Simulation summary

Y2O3(110) [Ia-3] covered by ZrSi2(001) [Cmcm] by r2SCAN+rVV10 → d_min (film–substrate) 1.78 Å, interface dipole Δ 2.58 eV
c-BN(110) with a TaIr overlayer by r2SCAN with HSE06 band edges (remark: this method failed its lab check) → electron Schottky barrier 3.20 eV, hole Schottky barrier 2.59 eV